Simulation summary

bond cleavage in isolated Ir(CO)(PH3)⁻ giving Ir(CO)⁻ + PH3; ωB97M-V//ωB97X-D3(BJ) (remark: not checked against measurements; unsure, as CCSD(T) disagrees; includes a large, rough spin-orbit shift); dissociation energy at 0 K 1.74 eV
gas-phase dissociation GaMe2(iPr)⁻ → GaMe2⁻ + iPr; ωB97M-V//ωB97X-D3(BJ) (remark: not checked against measurements; the ion is at best metastable); dissociation energy at 0 K 1.76 eV
gas-phase dissociation AlCl(NEtMe)⁻ → AlCl⁻ + NEtMe; ωB97M-V//ωB97X-D3(BJ) (remark: not checked against measurements); dissociation energy at 0 K 3.51 eV
gas-phase dissociation AsMe2⁻ → AsMe + CH3⁻; ωB97M-V//ωB97X-D3(BJ) (remark: not checked against measurements); dissociation energy at 0 K 3.15 eV
dissociation of gaseous SiF2ClBr⁺ into SiF2Cl and Br⁺; ωB97M-V//ωB97X-D3(BJ) (remark: not checked against measurements); dissociation energy at 0 K 4.59 eV
gas-phase dissociation HfMeF3⁺ → HfMeF2⁺ + F; ωB97M-V//ωB97X-D3(BJ) (remark: not checked against measurements); dissociation energy at 0 K 4.35 eV
gas-phase dissociation AsHPh⁺ → AsH + Ph⁺; ωB97M-V//ωB97X-D3(BJ) (remark: not checked against measurements); dissociation energy at 0 K 3.58 eV
the gas-phase dissociation PbCl⁻ → Pb⁻ + Cl; ωB97M-V//ωB97X-D3(BJ) (remark: not checked against measurements); dissociation energy at 0 K 4.07 eV